Simulation summary

| formula | symmetry | method | atomic volume [Å³/atom] |
|---|---|---|---|
| K2AuAlAs2 | Ibam | DFT (r2SCAN) | 24.8 |